Formula, Symmetry, Case, Functional, Remark, Result
thenardite (Na2SO4), Fddd, "(010) surface, 4.9 Å film", LDA, doubtful: it includes the strain energy of another functional's geometry, γ_surf 0.49 J m-2
CoSi₂ (cobalt disilicide), -, "slab model of the (111) surface, ca. 12 Å thick, outermost silicon exchanged for vanadium", LDA, -, work function Φ 3.69 eV
Ag₄ClI₃, "P3m1, no. 156", -, HSE06@PBE, -, theoretical largest gap near EF 2.043 eV; theoretical HOMO-LUMO gap 2.043 eV
Hf₅N₅O₂, "C2/m, no. 12", -, r²SCAN, -, theoretical bandgap 0.00 eV
Hf₂SnS₃O₃, -, two-dimensional (2D) nanosheet, RPBE, doubtful, CBM depth below vacuum 4.35 eV
AgCoAl, "I4mm, no. 107", "(100) surface, film thickness 5.8 Å", PBE, -, theoretical bandgap 0.00 eV
C49 hafnium disilicide, -, "neutral missing hafnium atom, 30-atom host supercell", LAK, -, "near-Fermi-level density of states (DOS, window half-width ≈ 0.4 eV) 0.203 states/eV per atom"
NbW₂Mo₃, "Cmm2, no. 35", -, PBE, -, lowest optical-branch frequency at the BZ center (negative for an imaginary mode) 66.55 cm-1
Cd₅HgS₃Te₃, "P3m1, no. 156", "phosphorus atom occupying a tellurium lattice site (site 2 of 3), 1 out of 9", r²SCAN, -, cell length a 4.357 Å; c lattice constant 21.64 Å; mean dopant-site bond length (CN = 4) 2.490 Å; relative change in mean atomic volume -2.105 %
Mn₃Pt, "P6₃/mmc, no. 194", "(0001) surface, film thickness 5.9 Å", PBEsol, doubtful, electronic density of states at the Fermi level N(EF) 1.577 states/eV per atom
Ta2WCo9, R3m, -, PBEsol, -, cell length a 5.069 Å; c lattice constant 18.42 Å; volumetric mass density 13.08 g/cm^3; mean nearest-neighbour distance 2.451 Å; mean interatomic distance between tantalum and its 12 nearest neighbouring atoms 2.546 Å
W3MoSi8, C2/m, "neutral H interstitial, 36-atom cell", r²SCAN, -, maximum atomic displacement in the host lattice 0.147 Å
Al₂SbAs, "P4̄m2, no. 115", -, r²SCAN, -, bulk modulus 65 GPa
Fe₂P (diiron phosphide), "P6̄2m, no. 189", -, PBE, doubtful, "near-Fermi-level density of states (DOS, window half-width ≈ 0.4 eV) 0.952 states/eV per atom; electron spin polarization in an energy window around EF -40.49 %"
NaLiTi4O8, F-43m, -, PBEsol, -, volumetric mass density 3.782 g/cm^3; mean nearest-neighbour distance 2.006 Å; cell length a 8.498 Å; mean interatomic distance between lithium and its 4 nearest neighbouring atoms 2.038 Å; mean interatomic distance between sodium and its 4 nearest neighbouring atoms 2.103 Å
rock-salt ScN, Fm-3m, "(001) surface, 11.3 Å film", PBE0, -, ionization energy 4.43 eV
Zr₂Si (dizirconium silicide), "I4/mcm, no. 140", "aluminum atom occupying a silicon lattice site, 1 out of 8", PBEsol, -, substitution energy 1.58 eV
SiC₇, "P4̄3m, no. 215", -, WC, -, polycrystalline transverse sound velocity 10.03 km s⁻¹; Debye characteristic temperature from elastic data 1714 K
Li₂SnN₂, "P3̄m1, no. 164", "(112̄0) surface, film thickness 9.8 Å", HSE06, -, theoretical bandgap 1.89 eV
CdSbS₂Br, "C2/m, no. 12", "(010) surface, film thickness 3.9 Å", PBEsol, -, γ_surf 0.20 J m-2
W₃S₄Se₂, "Cm, no. 8", "two-dimensional (2D) nanosheet, 1-layer", r2SCAN+D3(BJ), -, energy of cleavage 0.46 J m-2
CsLuS₂, "R3̄m, no. 166", "(112̄0) surface, film thickness 7.9 Å", r2SCAN+rVV10, doubtful: it includes the strain energy of another functional's geometry, γ_surf 0.67 J m-2
FeCo₂, -, "slab model of the (001) surface, thickness ≈ 8 Å, indexed as {0001} in the underlying hexagonal cell, Mn substituted for the outermost Fe", PBEsol, -, magnetization M 2.04 μB/atom
TaP (tantalum phosphide), "P6̄m2, no. 187", "(112̄0) surface, film thickness 9.9 Å", MACE-MPA-0 (machine-learned potential), -, γ_surf 2.01 J m-2
Al₂NP, "R3̄m, no. 166", "neutral missing aluminum atom, 28-site supercell, all Δμ = 0 relative to the elemental phases", r²SCAN, -, energy of formation -1.69 eV
SnSi5C3Ge3, Cm, -, PBE+D3, -, "near-Fermi-level density of states (DOS, window half-width ≈ 0.4 eV) 0.116 states/eV per atom"
C54 TiSi2, Fddd, "(100) surface, 3.6 Å film", PBE, -, "near-Fermi-level density of states (DOS, window half-width ≈ 0.2 eV) 0.616 states/eV per atom"
Mo₂CrN₃, "R32, no. 155", -, MS2, -, "near-Fermi-level density of states (DOS, window half-width ≈ 0.4 eV) 0.597 states/eV per atom"
Ti₄Si₃Ge, "Cmmm, no. 65", -, MS2, doubtful: it includes the strain energy of another functional's geometry, formation energy per atom -0.45 eV per atom
CoNiB, Ima2, "(010) surface, 4.9 Å film", PBEsol, -, γ_surf 3.23 J m-2
InN (indium(III) nitride), "F4̄3m, no. 216", "neutral missing indium atom, 32-atom host supercell", PBEsol, -, theoretical HOMO-LUMO gap 0.000 eV
Ga3PAsSb, P3m1, "(11-20) surface, 8.1 Å film", PBE+D3(BJ), -, theoretical lowest direct bandgap 1.310 eV